Simulation summary

With SG4, we obtain for Bi(Ge) in Cu1 Ge1 Ti1 in I4/mmm, no. 139 (1-in-18 replacement) (remark: doubtful: it includes the strain energy of another functional's geometry) an energy of substitution of 1.93 eV. Calculations on a (101)-oriented surface of Cu1 Mg4 Ni1 in P4/mcc, no. 124 (slab thickness = 4.0 Å) with hybrid DFT (HSE06) yield a calculated energy band gap of 0.00 eV. With r²SCAN+D3(BJ), we obtain for Ca(Rb) in Cd1 Cl6 Rb2 Sn1 in R-3, no. 148 (1-in-8 replacement) a calculated largest E_g near the Fermi energy of 2.444 eV and a calculated energy gap between occupied and unoccupied states of 0.000 eV. Calculations on B1 C1 In1 V5 in Imm2, no. 44 with AM05 yield a N(E) within ~0.4 eV of E_F of 0.653 states/eV per atom.